Simulation summary

Formula; Symmetry; System; Functional; Remark; Result
CdHgSSe; R3m; neutral mercury-on-cadmium antisite, 28-atom cell; PBEsol; -; theoretical ε(lowest unoccupied) − ε(highest occupied) 0.000 eV
RuO2 (ruthenium oxide); P42/mnm; neutral ruthenium monovacancy, 24-atom cell, Ru-rich; vdW-DF-cx; doubtful: it includes the strain energy of another functional's geometry; E_form 3.20 eV
Na4O8SSe; F222; -; LDA; -; effective mass of electrons 0.68 m_e
NiCuAl2; Cm; (010) surface, 5.8 Å film; PBE; -; electronic density of states near the Fermi level (within about 0.2 eV) 0.500 states/eV per atom
Au2CuSn3; P-3m1; -; PET-OMAD-S (machine-learned potential); -; cell volume per atom 21.0 Å³ per atom
Ge4SSe3; R3m; -; GLLB-SC; -; reciprocal of the direction-averaged inverse hole effective mass 0.108 m_e
Ga3S2Se; C2/m; -; SevenNet-l3i5+D3(BJ) (machine-learned potential); -; softest optical mode frequency at q = 0 (negative if unstable) 52.49 cm-1
alpha-MgCl2; R-3m; sheet, 1 layer; r²SCAN+D4; doubtful: it includes the strain energy of another functional's geometry; ΔH_f -2.18 eV atom⁻¹
Al3CuNi; P3m1; cobalt replacing nickel, 16.7% Co; PBEsol; doubtful: the k-mesh, or the interpolation on it, may be too coarse; electronic density of states near the Fermi level (within about 0.4 eV) 0.214 states/eV per atom
AgCuIn4; I422; (100) face, 6.8 Å film; r2SCAN; -; surface formation energy 0.53 J/m²
MnSb4; C2/m; (110) face, 3.9 Å film; PET-OMat-S (machine-learned potential); -; surface formation energy 0.52 J/m²
N4ScTi3; Cmmm; -; PET-OMat-S (machine-learned potential); -; B_0 250 GPa
Hf3S3Se5Zr; -; two-dimensional structure; PBE; -; effective mass of electrons 0.34 m_e
CsF4K3; Pm-3m; -; rSCAN; doubtful; reciprocal of the direction-averaged inverse hole effective mass 1.365 m_e
alpha-Ga2O3; R-3c; (0001) surface, 13.4 Å film; PBE; doubtful: it includes the strain energy of another functional's geometry; surface formation energy 1.01 J/m²
In2PSb; R3m; neutral P interstitial, 28-atom cell; PBEsol; -; maximum change in position of a host atom 1.638 Å